Simulation summary

Within RPA@r2SCAN, NZr2 (P-3m1) is found to have an E_form of -1.27 eV atom⁻¹.
Ag2CdGeS2Se2 (Fmm2) was studied in PBEsol (remark: without LO-TO splitting), where its highest phonon wavenumber at q = 0 (without LO–TO splitting) equals 339 1/cm.
ordered Sc0.25Ga0.25Al0.5N (P2/m) was studied in TASK, where its direction-averaged hole mass mh (harmonic mean) equals 0.567 m0.
Within vdW-DF-cx, AlBO4Zn (I-4) (biaxial ε∥ = -1.6%, (001) plane) is found to have a mean atomic volume of 10.1 Å^3/atom.
Within PBEsol, Li2BaCaAs2 (P-3m1) (remark: doubtful: it relaxed to a cell whose proportions differ from the given one's by over 8%) is found to have a mean atomic volume of 22.9 Å^3/atom.
Within r2SCAN, CaB2SiO6 (R-3) (+2% biaxial strain in the (11-20) plane) is found to have an ε(0) of 9.0.
Within LDA, ordered Cd0.4Zn0.6S0.4Se0.6 (Imm2) is found to have a calculated band-gap energy of 0.75 eV.
Within HSE06, Cu2InRh (P4/mmm) (+1.2% axial strain in the [001] direction) is found to have a lowest Γ-point phonon frequency excluding acoustic modes (imaginary reported as negative) of 121.4 1/cm.